monoclinic Sc3ZrO [#8] | r2SCAN | calculated bandgap energy: 0.00 eV
DyMgPd [P-62m], (21-30) surface | r2SCAN | surface energy σ: 1.17 J m⁻²
tetragonal Zr2Ag [#139], spin-orbit: if heavy | r2SCAN with the coupling to phonons | Sommerfeld coefficient γ (r2SCAN, SOC-corrected where applicable): 4.99 mJ/(mol K²)
triclinic Hf2MoO6 [#2], temperature: 300 | HSE06 (remark: without scattering by spins) | lattice thermal conductivity along the most conductive direction at room temperature from the Boltzmann transport equation with HSE06: 24.50 W m⁻¹ K⁻¹ | average lattice thermal conductivity without isotope scattering at room temperature from the Boltzmann transport equation using HSE06: 18.99 W m⁻¹ K⁻¹ | 300 K lattice thermal conductivity (LTC) along a from the Peierls–Boltzmann equation using HSE06: 24.47 W m⁻¹ K⁻¹ | κ_ph,b (300 K, HSE06 BTE): 14.85 W m⁻¹ K⁻¹ | κ_L,c (300 K, BTE, HSE06): 17.84 W m⁻¹ K⁻¹
bct Sn [#139] | r2SCAN | ratio of the second-largest to the largest principal plasma energy: 1 | α_sol (flat surface): 13 % | visible light transmittance of a film 200 nm thick: 0.00 % | LSPR quality factor −ε′/ε″ (λ = 555 nm): 1.85 | R at 555 nm: 87 % | polarised reflectance contrast ΔR at 555 nm: 3 points
tetragonal BaLaMgRuO6 [#82], gap: G0W0, wavelength: 365, period: 100, width: 30, height: 150 | Meep, on r2SCAN with the gap of VASP's G₀W₀@r2SCAN | WGP extinction ratio at 365 nm: 3.7 dB | wire-grid transmission for the passed polarisation at 365 nm: 89 %
La2Sn5 [Cmmm] | r2SCAN+rVV10 | volumetric mass density: 7.38 g cm⁻³ | energy above the convex hull of competing phases: -7 meV atom⁻¹ | energy of cohesion: 4.37 eV/atom | DOS at the Fermi level: 0.37 per eV per atom
AgBiOTe [P4/nmm] | r2SCAN | high-frequency dielectric constant ε_∞ (r2SCAN): 14.05
cubic Gd2Zr2O7 [#227] | HSE06 | birefringence at 193 nm from the HSE06 band structure: 0.002 | 193 nm refractive index calculated with the HSE06 hybrid functional: 2.71
monoclinic Fe3Sn4 [#12] | r2SCAN | formation energy: 0.12 eV/atom
orthorhombic ordered Ga0.2Al0.8Sb [#44] | r2SCAN+rVV10 | lattice thermal conductivity along the most conductive direction at room temperature (BTE, r2SCAN): 41.83 W m⁻¹ K⁻¹
orthorhombic MnCr2O8 [#58] | r2SCAN+U | maximum local magnetic moment: 2.55 μB | saturation magnetisation μ_0M_s: 0.00 T | magnetic energy difference ΔE = E_other − E_FM (lowest-energy other order): -10 meV per magnetic atom
Na3WN3 [Cc] | DD-RSH-CAM with spin-orbit coupling | calculated DD-RSH-CAM direct–fundamental gap difference E_g,dir − E_g: 0.00 eV
hexagonal YAl3Ge3 [#194] | r2SCAN | volumetric mass density: 4.22 g cm⁻³ | energy above the convex hull of competing phases: 31 meV atom⁻¹ | energy of cohesion: 4.11 eV/atom | DOS at the Fermi level: 0.12 per eV per atom
monoclinic CaCuMn2O6 [#12] | r2SCAN+U | volumetric mass density: 4.25 g cm⁻³
orthorhombic Sc2CuSi3 [#69] | r2SCAN | formation energy: -0.65 eV/atom